an O vacancy with 2 N in place of 2 O beside it near the interface of amorphous HfO2 on amorphous In2O3 (2.0 Å into the amorphous HfO2 from interface 1) was studied in r²SCAN (remark: one site in one model; shallow levels aren't counted; a nearby site is lower; a lower state of another sort isn't counted; includes a wider rearrangement of the stack), where its stable charge state at the VBM of amorphous In2O3 equals 4 e and its stable charge state at the CBM of amorphous In2O3 equals 2 e.